First-principles data

amorphous In-Ga-Zn-O (In:Ga:Zn = 10:1:1), In atom (neighbours O at 2.05, 2.07, 2.09, 2.18 and 2.42 Å; nearest metal In at 3.17 Å; 3.77 Å from the defect) at interstitial H (charge +1; as a hydroxyl; nearest metals In at 2.8 Å, Zn at 2.8 Å, In at 2.9 Å, Ga at 3.4 Å and In at 3.7 Å); LAK on r²SCAN geometries (remark: such values missed their lab check, which had only other elements; a learned potential made the glass; includes a lasting rearrangement of the glass); quadrupole coupling constant C_Q of ¹¹⁵In: -155 MHz; ηQ: 0.89
adsorbate-free Mo(110), band of the bend of CH bonded to two C and two Mo (mixed with the C-C stretch of CH bonded to two C and two Mo; the 3rd highest in wavenumber of 7 such; 2 modes per cell) at the reacting site after the step RuCp2 → Ru(C5H5)* + C5H5*, cell area 1.1 nm²; r²SCAN+rVV10 (remark: the product may have lower forms); share of the assigned vibration in the band: 67 %
beta-Ga2O3 (space group C2/m), Sb on Ga's site, charge +1, spin 1/2, on the Ga site with 6 O at a mean 2.00 Å, about Cs symmetry, nucleus: O with 3 Ga at 1.89 to 2.12 Å and 1 Sb at 2.17 Å, 2.17 Å from the atom with the most spin, mean of 2 alike; HSE06 hybrid DFT (remark: this charge is never the stable one); p-projected spin magnetization within the atom's PAW sphere: 0.068 electrons
4H-SiC (space group P63mc), Si on C's site next to interstitial O, 4H polytype, charge +1, spin 1/2, on the quasi-cubic site of C, about C1 symmetry, nucleus: C with 4 Si at 1.89 to 1.91 Å, 2.88 Å from the atom with the most spin; HSE06 hybrid DFT (remark: this charge is never the stable one); ¹³C hyperfine A-tensor eigenvalue closest to zero: 71.8 MHz; principal ¹³C hyperfine coupling constant of intermediate magnitude: 72.5 MHz; principal ¹³C hyperfine coupling constant of largest magnitude: 114 MHz; core spin-polarisation contribution to the ¹³C Fermi contact term: -14.3 MHz
amorphous InGaZnO4 with 6.9 OH per nm², band of the Ti-O stretch of OH bonded to Ga and Ti (mixed with the Ga-O stretch of O bonded to Ga and Ti; one mode per cell) at the reacting site after the step O-H* + TiCl4 → O-TiCl3* + HCl, 1.2 nm² cell; DFT (PBEsol) (remark: such values missed their lab check in r2SCAN+rVV10; one small patch, and a learned potential made the glass; the product may have lower forms); ν̃_harm: 488 1/cm
bilayer of GaSe-type GaInSe2 (Se-Ga-In-Se from the bottom) with its upper layer shifted 1/6 of the cell's long diagonal from AbbA AccA stacking, sites lettered from the bottom, anions in capitals, AbbA BaaB is at 1/3; r²SCAN+rVV10 (remark: not checked against measurements); energy difference from the AbbA BaaB stacking: 46.18 meV per unit cell; interlayer separation measured between the facing planes of atoms: 3.605 Å; out-of-plane potential difference (top minus bottom, in vacuum): -468.8 mV
GaAs(111)B-2×2 free of foreign adsorbates, reaction H2O(g) → OH* + H* (dissociative adsorption) at two atoms of one trimer (bare As and bare As), 1.66 nm² surface cell; r²SCAN+rVV10 (remark: not checked against measurements); reactant adsorption energy (negative if bound): -0.26 eV
decomposition of SiCl4* to SiCl3* + Cl* over Co/Si-terminated CoSi(100) in the presence of coadsorbed CO (3.4 nm⁻²), surface cell area 1.17 nm²; harmonic transition-state theory on RPBE//rev-vdW-DF2 (remark: any barrier to entering the layer is left out; DFT didn't follow the whole path; may be too fast, as any rise to the separated fragments isn't counted); log10 of the reactive sticking probability at 300 °C, assuming no blocking by the layer: -12.2
MgAl2O4 (space group Fd-3m, #227), spinel structure, shear on (111) along [11-2], other stresses relaxed; r2SCAN meta-GGA (remark: this method missed its lab check; in r2SCAN an instability sets in before the peak); theoretical strength in shear τth (first local maximum of the Cauchy stress): 25.0 GPa; τ_ideal/G: 0.320
clean monoclinic ZrO2(-111) surface, etch step *Zr + *OH + HBr(g) → *Zr-Br + H2O(g) (HBr turning OH into H2O; once the site has reacted with 1 HBr), 1.33 nm² surface cell; ωB97M-V//r²SCAN+rVV10 (remark: not checked against measurements; a higher saddle may lie on the way); Ea,overall (largest rise from any state to a later one, incl. desorption): 0.47 eV
clean InN(0001)-2×2 with In adatoms, neutral Sn atom on In's site, 1.30 nm² cell; r²SCAN+rVV10 (remark: this method missed its lab check; the polar slab has an unscreened field); energy of segregation from the 5th atomic layer into an adatom's place (negative when favoured): -0.43 eV; ΔE_seg, 5th atomic layer → outermost-layer site bearing an adatom (< 0 if favourable): -0.56 eV; segregation energy E_seg in the third atomic layer relative to the fifth (negative if favourable): -0.27 eV
amorphous In-Ga-Zn oxide (In:Ga:Zn = 3:2:1), O atom (bonded to 3 In and 1 Zn; 3.93 Å from the defect) at an O vacancy with one H 2.0 Å away (charge -1; as H on metal; the missing O was bonded to 3 In and 1 Ga; the metals nearest to the vacant site are Ga at 1.8 Å, In at 1.8 Å, In at 2.2 Å, In at 2.4 Å and Ga at 3.8 Å); HSE06 on r²SCAN geometries (remark: such values missed their lab check; a learned potential made the glass; it may ionize in a larger cell; metals trap two of the electrons, and in HSE06 such forms are almost never as stable as charge +1); ¹⁷O quadrupolar coupling constant C_Q: 3.18 MHz
a-InZnO (In:Zn = 2:1), In atom (bonded to 6 O; 3.00 Å from the defect) at interstitial H (charge -1; as a hydroxyl; nearest metals Zn at 2.5 Å, Zn at 2.7 Å, In at 2.7 Å, In at 3.0 Å and In at 3.0 Å); r2SCAN meta-GGA (remark: such values missed their lab check, which had only other elements; a learned potential made the glass; the structure isn't a minimum in HSE06; it may ionize in a larger cell; metals trap two of the electrons, and in HSE06 such forms are almost never as stable as charge +1; includes a lasting rearrangement of the glass); quadrupole coupling constant C_Q of ¹¹⁵In: 148 MHz; ηQ: 0.87
BH3(ads) → BH2(ads) + H(ads) on Ir(111) with 1.9 nm⁻² of preadsorbed hexafluoroacetylacetonate, 1.61 nm² cell, hfac: hexafluoroacetylacetonate; rev-vdW-DF2 (remark: this method missed its lab check on clean surfaces' barriers; no saddle was found on the path; the clean surface's cell may differ in width; the clean surface's value is doubtful); adsorbate-induced change in the proposed pathway's maximum energy with respect to the clean surface (gas reference): 0.27 eV
monoclinic HfO2 (space group P21/c, #14), La_Hf-C_O complex, O site with Hf coordination number 4 and average bond distance 2.20 Å, supercell moment 1 μB for charge 0, 0 μB for charge -1; HSE06 + one-dimensional multiphonon theory (remark: such values missed their lab check badly, and real capture can be far faster); electron capture cross section by direct multiphonon emission at room temperature for the defect in charge state 0: 2.7e-19 cm²; electron capture cross section by direct multiphonon emission at 150 K for the defect in charge state 0: 5.2e-20 cm²; electron capture cross section by direct multiphonon emission at 450 K for the defect in charge state 0: 1.4e-18 cm²; Cn (300 K, direct multiphonon capture, defect charge q = 0 before capture): 2.5e-12 cm³/s; thermal activation energy of σn near 300 K, electron capture at q = 0: 0.09 eV
AlN, Si_Al-Mg_Al complex, charge +1, spin 1/2, about C1 symmetry, nucleus: Al with 4 N at 1.89 to 1.90 Å, 2.87 Å from the atom with the most spin; DD-PBE0 on HSE06 geometries; site spin magnetisation (Voronoi-cell integration): -0.004 electrons